surface reaction N₂H₄(ads) → 2 NH₂(ads) on Mo(110) with 1.7 preadsorbed Cp ligands per nm², 1.75 nm² surface supercell; harmonic transition-state theory on rev-vdW-DF2 (remark: this method missed its lab check on clean surfaces' barriers; any barrier to entering the layer is left out); base-10 logarithm of the reaction probability per incident gas molecule at 300 °C, if not blocked by the layer: 0.0
the reaction HI* → H* + I* on Ru(0001) precovered with 5.9 I per nm², 1.02 nm² cell; harmonic transition-state theory on rev-vdW-DF2 (remark: this method missed its lab check on clean surfaces' barriers; any barrier to entering the layer is left out; the saddle is mainly another motion than the bond's breaking); base-10 logarithm of the reaction probability per incident gas molecule at 300 °C, if not blocked by the layer: 0.0
formation of 2 NH₂* from N₂H₄* on Rh(111) at a precoverage of 7.9 NH nm⁻², 1.01 nm² surface supercell; harmonic transition-state theory on rev-vdW-DF2 (remark: this method missed its lab check on clean surfaces' barriers; the barrier may be too high, as the path starts above the reactants' lowest state; the layer rearranges into a higher form than its reference, and a lower one may exist; any barrier to entering the layer is left out); base-10 logarithm of the reaction probability per incident gas molecule at 300 °C, if not blocked by the layer: -6.3